First-principles data

1. MgSbF5 (space group P21/c), at 300 K: DFT (r2SCAN) lattice thermal conductivity within one 100 nm grain (a) 2.0 W/(m K), lattice thermal conductivity within one 100 nm grain (b) 1.6 W/(m K), lattice thermal conductivity within one 100 nm grain (c) 1.6 W/(m K)
2. ZnIn2SnP4 (space group I-42m), at 600 K: DFT (r2SCAN) lattice thermal conductivity within one 100 nm grain (a) 6.5 W/(m K), lattice thermal conductivity within one 100 nm grain (b) 6.5 W/(m K), lattice thermal conductivity within one 100 nm grain (c) 6.0 W/(m K)
3. Ba2SrIn2As4 (space group C2/m, no. 12), for T = 600 K: r²SCAN+rVV10 lattice thermal conductivity within one 100 nm grain (a) 0.60 W/(m K), lattice thermal conductivity within one 100 nm grain (b) 1.0 W/(m K), lattice thermal conductivity within one 100 nm grain (c) 0.55 W/(m K)
4. SiNF (space group Pmn21), at 300 K: r²SCAN+rVV10 lattice thermal conductivity within one 100 nm grain (a) 36 W/(m K), lattice thermal conductivity within one 100 nm grain (b) 2.9 W/(m K), lattice thermal conductivity within one 100 nm grain (c) 26 W/(m K)
5. BaNdGaO4 (space group P212121), at 300 K: DFT (r2SCAN) lattice thermal conductivity within one 100 nm grain (a) 2.1 W/(m K), lattice thermal conductivity within one 100 nm grain (b) 2.0 W/(m K), lattice thermal conductivity within one 100 nm grain (c) 2.0 W/(m K)
6. AgCoO2 (space group P63/mmc), at 300 K: r²SCAN+U lattice thermal conductivity within one 100 nm grain (a) 53 W/(m K), lattice thermal conductivity within one 100 nm grain (b) 53 W/(m K), lattice thermal conductivity within one 100 nm grain (c) 19 W/(m K)
7. Ta2RuPtSn2 (space group I-42d), at 600 K: DFT (r2SCAN) lattice thermal conductivity within one 100 nm grain (a) 4.0 W/(m K), lattice thermal conductivity within one 100 nm grain (b) 4.0 W/(m K), lattice thermal conductivity within one 100 nm grain (c) 3.7 W/(m K)
8. chromium nitride (space group P63/mmc, no. 194), for T = 600 K: DFT (r2SCAN) lattice thermal conductivity within one 100 nm grain (a) 17 W/(m K), lattice thermal conductivity within one 100 nm grain (b) 17 W/(m K), lattice thermal conductivity within one 100 nm grain (c) 22 W/(m K)
9. SrAuScS3 (space group P21/m), at 600 K: DFT (r2SCAN) (remark: metallic, and in good metals electrons carry most of the heat; the lattice part leaves out scattering by electrons, so may be too high) lattice thermal conductivity within one 100 nm grain (a) 0.56 W/(m K), lattice thermal conductivity within one 100 nm grain (b) 1.9 W/(m K), lattice thermal conductivity within one 100 nm grain (c) 0.45 W/(m K)
10. FeGe(BO3)2 (space group P-1), at 300 K: r²SCAN+U lattice thermal conductivity within one 100 nm grain (a) 12 W/(m K), lattice thermal conductivity within one 100 nm grain (b) 12 W/(m K), lattice thermal conductivity within one 100 nm grain (c) 7.6 W/(m K)
11. BaCaAg2P2 (space group P-3m1), at 300 K: DFT (r2SCAN) lattice thermal conductivity within one 100 nm grain (a) 2.3 W/(m K), lattice thermal conductivity within one 100 nm grain (b) 2.3 W/(m K), lattice thermal conductivity within one 100 nm grain (c) 1.4 W/(m K)
12. Sr2Mn2O5 (space group Pbam, no. 55), for T = 600 K: r²SCAN+U lattice thermal conductivity within one 100 nm grain (a) 2.2 W/(m K), lattice thermal conductivity within one 100 nm grain (b) 1.9 W/(m K), lattice thermal conductivity within one 100 nm grain (c) 3.1 W/(m K)
13. BaMgSnSb2 (space group Cmc21), at 300 K: r²SCAN+rVV10 (remark: metallic, and in good metals electrons carry most of the heat; the lattice part leaves out scattering by electrons, so may be too high) lattice thermal conductivity within one 100 nm grain (a) 1.2 W/(m K), lattice thermal conductivity within one 100 nm grain (b) 0.85 W/(m K), lattice thermal conductivity within one 100 nm grain (c) 0.69 W/(m K)
14. CrPSeS3 (space group C2/m, no. 12), for T = 300 K: r²SCAN+rVV10 lattice thermal conductivity within one 100 nm grain (a) 7.0 W/(m K), lattice thermal conductivity within one 100 nm grain (b) 5.5 W/(m K), lattice thermal conductivity within one 100 nm grain (c) 0.82 W/(m K)
15. CASN (space group P21, no. 4), for T = 600 K: DFT (r2SCAN) lattice thermal conductivity within one 100 nm grain (a) 5.2 W/(m K), lattice thermal conductivity within one 100 nm grain (b) 6.7 W/(m K), lattice thermal conductivity within one 100 nm grain (c) 5.9 W/(m K)
16. KNaLaTaO5 (space group P4/nmm), at 300 K: DFT (r2SCAN) lattice thermal conductivity within one 100 nm grain (a) 2.3 W/(m K), lattice thermal conductivity within one 100 nm grain (b) 2.3 W/(m K), lattice thermal conductivity within one 100 nm grain (c) 1.4 W/(m K)